| Crystal | Symmetry | Case | Theory | Lowest Γ-point phonon frequency excluding acoustic modes (imaginary reported as negative) [cm-1] | Orientationally averaged electronic relative permittivity εr,∞ | Direction-averaged n(0) | Birefringence Δn (ne − no) |
|---|---|---|---|---|---|---|---|
| rhombohedral ordered Na₀.₅Li₀.₅Cl₀.₅Br₀.₅ | R3m | uniaxially strained by -1.5% along [0001] | PBE | 81.72 | 2.908 | 1.705 | -0.012 |